Q: What does r2SCAN meta-GGA give for Re_Si at the 60° perfect dislocation in elemental silicon [Fd-3m, No. 227] (Burgers vector 1/2⟨110⟩, line along ⟨110⟩, glide plane (111), core structure: glide set, with a 5/7 ring and its core atoms paired along the line, one defect per 15.4 Å of line) (remark: not checked against measurements)?
A: The charge transition level ε(0/-1) in the bulk, relative to the VBM is 0.21 eV.

Task: estimate the r2SCAN meta-GGA result for the Ga vacancy at the Ga-core 30° Shockley partial in gallium(III) antimonide [F-43m, No. 216] (Burgers vector 1/6⟨112⟩, line along ⟨110⟩, glide plane (111), core structure: glide set, with its core atoms paired along the line, one defect per 17.3 Å of line) (remark: not checked against measurements; includes the potential of a charged line, which depends on the cell).
Answer: 0/-1 charge-state transition energy at the dislocation core, referenced to the bulk valence band edge 0.16 eV

Q: What does r2SCAN meta-GGA give for interstitial H at the Lomer edge dislocation in C [Fd-3m] (Burgers vector 1/2⟨110⟩, line along ⟨110⟩, glide plane (001), core structure: 5/7 ring, one defect per 10.1 Å of line) (remark: not checked against measurements; the crystal between the cell's cores is strongly sheared)?
A: The +1/0 charge-state transition energy at the dislocation core, referenced to the bulk valence band edge is 0.27 eV, the 0/-1 charge-state transition energy at the dislocation core, referenced to the bulk valence band edge is 2.51 eV, the charge transition level ε(+1/0) in the bulk, relative to the VBM is 1.00 eV and the charge transition level ε(0/-1) in the bulk, relative to the VBM is 3.39 eV.

Q: What does r2SCAN meta-GGA give for the In vacancy at the P core of the 90° Shockley partial in InP [F-43m] (Burgers vector 1/6⟨112⟩, line along ⟨110⟩, glide plane (111), core structure: glide set, with the double-period reconstruction, one defect per 16.7 Å of line) (remark: not checked against measurements; includes the potential of a charged line, which depends on the cell; a neighbour fills the vacancy at the core or in the bulk)?
A: The -1/-3 charge-state transition energy at the dislocation core, referenced to the bulk valence band edge is 0.94 eV.

Task: estimate the r2SCAN meta-GGA result for fluorine interstitial at the 30-degree Si-core basal-plane Shockley partial in carborundum [P6_3mc, No. 186] (4H polytype, Burgers vector 1/3⟨1-100⟩, line along ⟨11-20⟩, glide plane (0001), core structure: glide set, with its core atoms paired along the line, one defect per 12.3 Å of line) (remark: not checked against measurements).
Answer: +1/0 charge-state transition energy at the dislocation core, referenced to the bulk valence band edge 1.41 eV and charge transition level ε(+1/-1) in the bulk, relative to the VBM 0.52 eV

Task: estimate the r2SCAN meta-GGA result for C on Ga's site at the Ga core of the Frank partial of vacancy type in GaAs [F-43m] (Burgers vector 1/3⟨111⟩, line along ⟨110⟩, fault plane (111), lowest core structure found, one defect per 16.0 Å of line) (remark: not checked against measurements; includes the potential of a charged line, which depends on the cell).
Answer: +1/-1 charge-state transition energy at the dislocation core, referenced to the bulk valence band edge 0.26 eV

Task: estimate the HSE06 on r2SCAN geometries result for Si_Al at the Sb core of the 30° Shockley partial dislocation in aluminium antimonide [F-43m, No. 216] (Burgers vector 1/6⟨112⟩, line along ⟨110⟩, glide plane (111), core structure: glide set, with its core atoms paired along the line, one defect per 17.5 Å of line) (remark: not checked against measurements; includes the potential of a charged line, which depends on the cell).
Answer: +1/-1 charge-state transition energy at the dislocation core, referenced to the bulk valence band edge 0.76 eV

Q: What does HSE06 on r2SCAN geometries give for As_O at an (a+c)-type threading mixed dislocation in zinc monoxide [P6_3mc, No. 186] (1/3⟨11-23⟩(1-100) slip system, dislocation line along [0001], lowest-energy core configuration found, 1 defect per 10.4 Å of dislocation length) (remark: not checked against measurements)?
A: The +2/+1 charge-state transition energy at the dislocation core, referenced to the bulk valence band edge is 1.35 eV.

Q: What does r2SCAN meta-GGA give for substitutional N on the S site at a perfect screw dislocation in zinc(II) sulfide [F-43m, No. 216] (Burgers vector 1/2⟨110⟩, line along ⟨110⟩, core structure: shuffle set, in the middle of a six-membered ring, one defect per 15.2 Å of line) (remark: not checked against measurements)?
A: The +1/-1 charge-state transition energy at the dislocation core, referenced to the bulk valence band edge is 0.25 eV and the charge transition level ε(0/-1) in the bulk, relative to the VBM is 0.12 eV.